orthorhombic Sr$_4$CrV$_3$O$_{12}$ (#65) by derived from Berry phases for the Born charges (r2SCAN+U) → largest principal Born effective charge of V 11.05 e
triclinic Ca$_4$CrIrV$_2$O$_{12}$ (#2) by derived from Berry phases for the Born charges (r2SCAN+U) → largest principal Born effective charge of V 12.77 e
monoclinic MnVO$_4$ (#12) by derived from Berry phases for the Born charges (r2SCAN+U) → largest principal Born effective charge of V 6.11 e